Simulation summary

Q: What does PET-MAD-S 1.6 (machine-learned potential) give for TaLi5O5 [C2/m, No. 12] (-0.8% strain applied along the [100] axis)?
A: The strain-induced change in total energy is 0.307 meV/atom and the uniaxial normal stress (compression negative) is -1.271 GPa.

Q: What does MACE-MPA-0 (machine-learned potential) give for CuNiPtMo9 [P4mm, No. 99] ((001)-plane biaxial strain: +0.8%)?
A: The strain-induced change in total energy is 0.794 meV/atom and the mean in-plane stress σ∥ (positive = tensile) is 1.006 GPa.

Q: What does rev-vdW-DF2 give for ordered Sn0.25Ge0.75Se0.5Te0.5 [Pm, No. 6] ((001)-plane biaxial strain: -2%)?
A: The strain-induced change in total energy is 7.549 meV/atom and the mean in-plane stress σ∥ (positive = tensile) is -2.279 GPa.

Q: What does DFT-PBEsol give for Zn4RbAs3 [P4/mmm, No. 123] (-1.6% strain applied along the [110] axis)?
A: The strain-induced change in total energy is 0.761 meV/atom and the uniaxial normal stress (compression negative) is -0.660 GPa.

Task: estimate the Tersoff (force field) result for ordered Ge0.1Si0.9 [I-4, No. 82] ((001)-plane biaxial strain: -0.8%).
Answer: strain-induced change in total energy 1.152 meV/atom and mean in-plane stress σ∥ (positive = tensile) -1.145 GPa

Q: What does DFT-PBEsol give for Al3P2As [Imm2, No. 44] (-0.75% strain applied along the [001] axis)?
A: The strain-induced change in total energy is 0.297 meV/atom and the uniaxial normal stress (compression negative) is -0.577 GPa.

Q: What does GFN1-xTB (tight binding) give for Si3Ge2Sn [P3m1, No. 156] ((10-10)-plane biaxial strain: -2.4%)?
A: The strain-induced change in total energy is 11.56 meV/atom and the mean in-plane stress σ∥ (positive = tensile) is -3.214 GPa.

Task: estimate the DFT-PBE result for In6PNAs4 [Pmm2] (-2.4% biaxial strain in the (001) plane).
Answer: strain-induced change in total energy 7.643 meV/atom and mean in-plane stress σ∥ (positive = tensile) -1.963 GPa

Q: What does GFN1-xTB (tight binding) give for ordered In0.5Ga1.5O3 [Cm, No. 8] ((010)-plane biaxial strain: +1.5%)?
A: The strain-induced change in total energy is 3.666 meV/atom and the mean in-plane stress σ∥ (positive = tensile) is 3.238 GPa.

Q: What does MACE-MPA-0 (machine-learned potential) give for ordered W0.5Mo0.5O3 [P21/m, No. 11] (+3% uniaxial deformation along [001], cell otherwise fixed)?
A: The strain-induced change in total energy is 8.446 meV/atom and the uniaxial normal stress (compression negative) is 5.997 GPa.

Task: estimate the DFT-PBE result for Zr2N2O [P21/m, No. 11] ((001)-plane biaxial strain: -1.5%).
Answer: strain-induced change in total energy 7.282 meV/atom and mean in-plane stress σ∥ (positive = tensile) -6.046 GPa

Q: What does PET-OMat-S (machine-learned potential) give for VTiO4 [I-4m2, No. 119] ((001)-plane biaxial strain: +2.4%)?
A: The strain-induced change in total energy is 10.01 meV/atom and the mean in-plane stress σ∥ (positive = tensile) is 5.363 GPa.

Q: What does SevenNet-0 (machine-learned potential) give for ordered Hg0.4Mg0.6S0.8Se0.2 [R3m, No. 160] ((0001)-plane biaxial strain: -2%)?
A: The strain-induced change in total energy is 4.969 meV/atom and the mean in-plane stress σ∥ (positive = tensile) is -1.613 GPa.

Q: What does DFT-PBE give for Zn2MgO3 [Cm, No. 8] (+2.4% strain applied along the [100] axis)?
A: The strain-induced change in total energy is 2.457 meV/atom and the uniaxial normal stress (compression negative) is 2.808 GPa.

Task: estimate the DFT (LDA) result for TaNaSO2 [P4/mmm, No. 123] ((110)-plane biaxial strain: -1%).
Answer: strain-induced change in total energy 2.800 meV/atom and mean in-plane stress σ∥ (positive = tensile) -2.839 GPa

Q: What does DFT-PBEsol give for ordered In0.5Ga0.5AlO3 [R3, No. 146] (+3% strain applied along the [11-20] axis)?
A: The strain-induced change in total energy is 7.921 meV/atom and the uniaxial normal stress (compression negative) is 8.938 GPa.

Task: estimate the PET-OMat-S (machine-learned potential) result for hexagonal Mg2Ni [P6222] (+1.2% biaxial strain in the (11-20) plane).
Answer: strain-induced change in total energy 1.854 meV/atom and mean in-plane stress σ∥ (positive = tensile) 1.448 GPa

Task: estimate the DFT-PBEsol result for ordered CdS0.5Se0.5 [P3m1, No. 156] (+1% strain applied along the [0001] axis).
Answer: strain-induced change in total energy 0.479 meV/atom and uniaxial normal stress (compression negative) 0.651 GPa

Q: What does DFT (LDA) give for ordered TiNiGe0.5Si0.5 [P21/m, No. 11] ((010)-plane biaxial strain: -1%)?
A: The strain-induced change in total energy is 2.568 meV/atom and the mean in-plane stress σ∥ (positive = tensile) is -3.205 GPa.

Task: estimate the SevenNet-0 (machine-learned potential) result for an ultrathin sheet of ordered W0.5Mo0.5Se2 (biaxial strain ε∥ = +1.2%).
Answer: strain-induced change in total energy 3.766 meV/atom and mean in-plane 2D stress (positive = tensile) 1.542 N/m

Task: estimate the MACE-MPA-0+D3(BJ) (machine-learned potential) result for β-tellurium trioxide (under +1.12% shear between [0001] and [11-20]).
Answer: strain-induced change in total energy 0.671 meV/atom and σ_shear 1.633 GPa

Task: estimate the MACE-MPA-0 (machine-learned potential) result for CrNiAs [P-62m] (-3.6% biaxial strain in the (0001) plane, other dimensions held).
Answer: strain-induced change in total energy 34.27 meV/atom and mean in-plane stress σ∥ (positive = tensile) -12.25 GPa

Task: estimate the PET-OMat-S (machine-learned potential) result for corundum-type titanium(III) oxide [R-3c, No. 167] (-1% strain applied along the [11-20] axis).
Answer: strain-induced change in total energy 0.559 meV/atom and uniaxial normal stress (compression negative) -1.784 GPa

Task: estimate the PET-OMat-S (machine-learned potential) result for CuAu-I-type GaSb0.5As0.5 ((100)-plane biaxial strain: -1.6%).
Answer: strain-induced change in total energy 4.956 meV/atom and mean in-plane stress σ∥ (positive = tensile) -1.866 GPa

Task: estimate the PET-OMat-S (machine-learned potential) result for Rh4CuCoO8 [F-43m, No. 216] (-2.25% strain applied along the [001] axis).
Answer: strain-induced change in total energy 2.006 meV/atom and uniaxial normal stress (compression negative) -2.501 GPa

Q: What does PET-MAD-S 1.6 (machine-learned potential) give for Ba2BiTaO6 [R-3] (-3% biaxial strain in the (0001) plane)?
A: The strain-induced change in total energy is 19.98 meV/atom and the mean in-plane stress σ∥ (positive = tensile) is -6.603 GPa.

Q: What does SevenNet-l3i5 (machine-learned potential) give for B2 RuSc [Pm-3m, No. 221] (+1.5% strain applied along the [110] axis)?
A: The strain-induced change in total energy is 1.129 meV/atom and the uniaxial normal stress (compression negative) is 1.445 GPa.

Task: estimate the EAM (force field) result for AlMo6Ti [Pm-3, No. 200] (-1.5% strain applied along the [111] axis).
Answer: strain-induced change in total energy 2.701 meV/atom and uniaxial normal stress (compression negative) -3.474 GPa

Task: estimate the DFT-PBEsol result for PbSnCs2Cl6 [P4/mmm, No. 123] ((001)-plane biaxial strain: -1%).
Answer: strain-induced change in total energy 1.919 meV/atom and mean in-plane stress σ∥ (positive = tensile) -0.707 GPa

Task: estimate the PET-MAD-S 1.6 (machine-learned potential) result for an ultrathin sheet of ordered Hf0.5Zr0.5S2 (biaxial strain ε∥ = -2%).
Answer: strain-induced change in total energy 8.917 meV/atom and mean in-plane 2D stress (positive = tensile) -1.896 N/m

Q: What does Stillinger-Weber (force field) give for ordered CdS0.5Te0.5 [P3m1, No. 156] (+1.5% (0001) biaxial strain, out-of-plane dimension fixed)?
A: The strain-induced change in total energy is 4.588 meV/atom and the mean in-plane stress σ∥ (positive = tensile) is 1.659 GPa.

Task: estimate the DFT-PBE result for GaCd2CuS4 [I-42m, No. 121] ((100)-plane biaxial strain: -3.6%).
Answer: strain-induced change in total energy 12.99 meV/atom and mean in-plane stress σ∥ (positive = tensile) -2.623 GPa